Computed values

DFT (PBEsol) run on N at the Σ11 (332)[1-10] symmetric tilt grain boundary in bcc Mo, one solute atom per 0.93 nm² (remark: only its sign in r2SCAN was checked against measurements) finished: ΔW_sep per solute atom (Rice-Wang), solute at the most stable site of either fracture surface, negative for embrittlement = -0.08 eV
DFT (r2SCAN) run on fluorine impurity at the CSL Σ3 (112)[1-10] symmetric tilt boundary in face-centred cubic copper, areal solute density 1/0.63 nm⁻² (remark: only its sign was checked against measurements) finished: ΔW_sep per solute atom (Rice-Wang), solute at the most stable site of either fracture surface, negative for embrittlement = -2.32 eV, work of separation with solute minus that without, per area (solute at the most stable site of either fracture surface) = -0.59 J m-2
RPBE run on Cl at the [1-100](11-22) STGB in hcp Ru (tilt axis [1-100], boundary plane (11-22)), areal solute density 1/0.95 nm⁻² (remark: only its sign in r2SCAN was checked against measurements) finished: ΔW_sep per solute atom (Rice-Wang), solute at the most stable site of either fracture surface, negative for embrittlement = -5.57 eV
DFT (r2SCAN) run on interfacial Mg in the Cu(111)/Ti-TiN(111) coincidence interface (Ti-terminated TiN), one solute atom per 0.66 nm², with TiN strained -2.4% and -2.4% to fit a 4:3 surface-cell match at 30° rotation (remark: this method missed its lab check; an idealized interface, with no sites tried inside the TiN; the conductor would break within itself first) finished: free-surface minus interface segregation energy per solute atom (Rice-Wang, negative = embrittling), with the solute on the Cu fracture surface = -0.59 eV, ΔW_sep (solute on the Cu fracture surface) = -0.14 J m-2
DFT (PBEsol) run on hydrogen impurity at the CSL Σ3 (112)[1-10] symmetric tilt boundary in face-centred cubic rhodium, areal solute density 1/0.71 nm⁻² (remark: only its sign in r2SCAN was checked against measurements) finished: ΔW_sep per solute atom (Rice-Wang), solute at the most stable site of either fracture surface, negative for embrittlement = -0.57 eV
RPBE run on H at the coincidence interface of Ir(111) with TiN(001), one solute atom per 1.02 nm², matched at 16:11 surface cells, rotated by 4.3°, TiN strained by 3.6% and 0.3% (remark: the same calculation in r2SCAN missed its lab check; an idealized interface, with no sites tried inside the TiN) finished: ΔW_sep per solute atom (Rice-Wang), solute on the TiN fracture surface, negative for embrittlement = 0.10 eV
DFT (PBEsol) run on zinc at the coincidence-lattice interface of copper (111) with the (0001) face of β-phase Si3N4, one solute atom per 0.50 nm², with Si3N4 strained -0.3% and -0.3% to fit a 9:1 surface-cell match at 0° rotation (remark: the same calculation in r2SCAN missed its lab check; an idealized interface, with no sites tried inside the Si3N4; the conductor would break within itself first; the fracture surfaces are metastable; includes a transfer of charge that parted faces wouldn't have) finished: ΔW_sep per solute atom (Rice-Wang), solute on the Si3N4 fracture surface, negative for embrittlement = 0.22 eV
DFT (PBEsol) run on Ti_Si at the (110) twin boundary of MnP-type NiSi, areal solute density 1/0.68 nm⁻² (remark: not checked against measurements; the fracture surfaces are metastable) finished: ΔW_sep per solute atom (Rice-Wang), solute at the most stable site of either fracture surface, negative for embrittlement = 0.25 eV
DFT (r2SCAN) run on P substituting for Ru at the Σ5 (310)[001] symmetric tilt grain boundary in CsCl-type RuAl, one solute atom per 0.84 nm² (remark: not checked against measurements) finished: ΔW_sep per solute atom (Rice-Wang), solute at the most stable site of either fracture surface, negative for embrittlement = -1.74 eV, work of separation with solute minus that without, per area (solute at the most stable site of either fracture surface) = -0.33 J m-2, E(solute at its most stable site on either fracture surface) − E(solute substituted in bulk RuAl) = -4.14 eV
DFT (r2SCAN) run on S at the coincidence interface of Ir(111) with bcc Ta(110), one solute atom per 0.77 nm², matched at 6:5 surface cells, rotated by 19.5°, Ta strained by 0.8% and -1.3% (remark: this method missed its lab check; an idealized interface, with no sites tried inside the Ta; the conductor would break within itself first) finished: free-surface minus interface segregation energy per solute atom (Rice-Wang, negative = embrittling), with the solute on the Ir fracture surface = -3.44 eV, ΔW_sep (solute on the Ir fracture surface) = -0.72 J m-2
DFT (PBEsol) run on Σ3 (111)[1-10] symmetric tilt CSL boundary in CsCl-type RhAl with Rh substituted by Cl, areal solute density 1/0.61 nm⁻² (remark: not checked against measurements; a lower, rearranged form isn't counted; the fracture surfaces are metastable) finished: ΔW_sep per solute atom (Rice-Wang), solute at the most stable site of either fracture surface, negative for embrittlement = -3.58 eV
RPBE run on interstitial C at the CoAl(110)/Si-terminated 3C-SiC(111) interface, one solute atom per 0.90 nm², with SiC strained 3.1% and -3.3% to fit a 8:11 surface-cell match at 12.4° rotation (remark: the same calculation in r2SCAN missed its lab check; an idealized interface, with no sites tried inside the SiC; the host has moments that may be an artifact; the interface was relaxed in a higher electronic state; its electronic state is unsure; includes a transfer of charge that parted faces wouldn't have) finished: ΔW_sep per solute atom (Rice-Wang), solute on the SiC fracture surface, negative for embrittlement = -0.54 eV